{"formula": "CSi3", "sg": "P2/m", "xc": "GFN1-xTB (tight binding)", "cell volume per atom [Å3/atom]": 16.4}
{"formula": "cubic diamond (C)", "case": "under +1.12% shear between [001] and [110]", "xc": "evGW0@r²SCAN", "calculated VBM–CBM gap [eV]": 5.75, "observed": "unstrained C (diamond, Fd-3m): band gap = 5.4 eV (300 K)"}